Computed values

## IrSi (space group Pnma, No. 62), Cl diffusing interstitially, fastest diffusion direction [010], 1 bar Cl2, dilute limit assumed, compound formation neglected
PBEsol + harmonic transition-state theory on rescaled r2SCAN geometries and vibrations results
remark: not checked against measurements; the small cell strains the interstitial, raising its energy; the small cell strains the saddle, raising its energy
log₁₀ of the permeability Φ (atoms m⁻¹ s⁻¹) at 100 °C: -57.4
log₁₀ of the permeability Φ (atoms m⁻¹ s⁻¹) at 400 °C: -24.2
log₁₀ of the permeability Φ (atoms m⁻¹ s⁻¹) at 800 °C: -8.8